According to r2SCAN ΔSCF on r2SCAN+rVV10 geometries, a Cl atom (bonded to Cl, and to Hf of the surface; accepting an H bond from O) of intact adsorbed Cl2 on hydroxylated (001) face of monoclinic-phase HfO2 bearing 7.6 bridging OH groups per square nanometer (coverage = 0.95/nm2) (remark: not checked against measurements) has a Cl 2p3/2 XPS shift, initial-state part (ref. Cl bonded to Cl in Cl2 gas) of 0.29 eV. According to r2SCAN ΔSCF on r2SCAN+rVV10 geometries, a Cl atom (bonded to N of the surface) of reacted Cl2 (split into Cl (on Al) and Cl (on N)) on clean (10-10)-oriented AlN surface (coverage = 1.08/nm2) (remark: not checked against measurements; other products may be lower) has a Cl 2p3/2 XPS shift, initial-state part (ref. Cl bonded to Cl in Cl2 gas) of 0.03 eV. According to r2SCAN ΔSCF on r2SCAN+rVV10 geometries, a Cl atom (in Cl3Si; bonded to Si, and to Cu of the surface) of reacted SiCl4 (split into Cl3Si (on Cu and O) and Cl (on Cu)) on clean (111)-oriented Cu2O surface (coverage = 0.81/nm2) (remark: not checked against measurements; another termination may be more stable; the surface is metastable, as it has a lower form; includes a rearrangement of the slab; other products may be lower) has a Cl 2p3/2 BE shift, initial-state part (reference: Cl bonded to Si in gas-phase SiCl4) of 1.18 eV. At the r2SCAN ΔSCF on r2SCAN+rVV10 geometries level, a Cl atom (in BCl2; bonded to B; one of 2 alike) of reacted BCl3 (split into BCl2 (on Si) and Cl (on Si)) on clean Si(111) 2×2, adatom/rest-atom reconstructed (coverage = 0.65/nm2) (remark: not checked against measurements; the real surface's full reconstruction is left out; other products may be lower) shows a Cl 2p3/2 BE shift, initial-state part (reference: Cl bonded to B in gas-phase BCl3) of -0.15 eV. According to r2SCAN ΔSCF on r2SCAN+rVV10 geometries, a Cl atom (bonded to O of the surface) of reacted Cl2 (split into Cl (on O) and Cl (on In)) on bixbyite In2O3 exposing an adsorbate-free (111) plane (coverage = 0.56/nm2) (remark: not checked against measurements; other products may be lower) has a Cl 2p3/2 XPS shift, initial-state part (ref. Cl bonded to Cl in Cl2 gas) of -0.46 eV.